formula, symmetry, system, theory, remark, E_f [eV per atom]
BeMgSi2As4, "I-4, no. 82", -, LDA, -, -0.21
ScLaOSe2, "P4/nmm, no. 129", -, WC, doubtful: it includes the strain energy of another functional's geometry, -2.49
rubidium tetrafluoroaurate(III), "P4/mmm, no. 123", -, r2SCAN+rVV10, doubtful: it includes the strain energy of another functional's geometry, -1.78
B5PAs2Sb2, Imm2, -, mBEEF, -, 0.07
W2NbTa3C3, "P3m1, no. 156", "ordered, space group P3m1, 12% unlike pairs", LDA, doubtful: it includes the strain energy of another functional's geometry, -0.42
AlPb3La12, "P4/mmm, no. 123", -, r2SCAN+SOC, doubtful: it includes the strain energy of another functional's geometry, -0.43
Cs4SrCaMg2Bi4, P1, -, LDA, doubtful: it includes the strain energy of another functional's geometry, -0.72
NaAg2GeSi, I4mm, -, PET-OMat-S (machine-learned potential), -, 0.02
Bi2SnMg, "I-42d, no. 122", -, mBEEF, -, -0.03
Cu4PtNb, "F-43m, no. 216", -, PET-MAD-S 1.6 (machine-learned potential), -, -0.24
Pb2SnSiP4, I-4, -, PET-OMat-S (machine-learned potential), -, 0.05
TaZrK2C6, "Fm-3m, no. 225", -, RPA@r2SCAN, -, 1.47
Pb2SnSSe2, Imm2, -, LAK, doubtful: it includes the strain energy of another functional's geometry, -0.58
HfCa2S2Se2, "I4/mmm, no. 139", -, PBEsol, -, -1.65
Pd3NiGe4, "Pm, no. 6", -, PBEsol, -, -0.46
Hg5Cu4Mn, "P4/mmm, no. 123", -, MS-PBEl, doubtful: it includes the strain energy of another functional's geometry, 0.11
CaAs4, "P2_1/c, no. 14", -, vdW-DF3-opt1, -, -0.40
ZrMgTe2, "P6_3/mmc, no. 194", -, MACE-MPA-0+D3(BJ) (machine-learned potential), -, -0.84
Os2Ba2O7, "Fd-3m, no. 227", -, PBEsol, -, -1.68
AlNb3N, "Cmcm, no. 63", -, PBEsol, -, -0.75
Mo6HfP4, "P-6m2, no. 187", -, PBEsol, -, -0.66
SbSeBr, P3m1, P3m1 order with 12% unlike pairs, rev-vdW-DF2, -, -0.39
Tl3SeO4F, I4/mcm, -, SevenNet-l3i5 (machine-learned potential), -, -1.03
AgNiY, "Pmma, no. 51", -, r2SCAN, -, -0.29
Y2Cu2S, P-6m2, -, r2SCAN, -, -0.98
CdPb3S4, "Imma, no. 74", -, PBEsol, -, -0.53
NiPt2Ge3, "R3m, no. 160", -, r2SCAN+rVV10, -, -0.23
Pb2Mg2S2TeSe, "Pm, no. 6", -, PBEsol, -, -0.75
ordered GeS0.5Se1.5, "Pm, no. 6", -, r2SCAN+rVV10, -, -0.21
Heusler NbCo2Al, Fm-3m, -, TM, -, -0.47
Pb2GeCl6, "R-3m, no. 166", -, rVV10, -, -1.20
IrCrTe, "Cmcm, no. 63", -, HSE06+D3(BJ), -, 0.08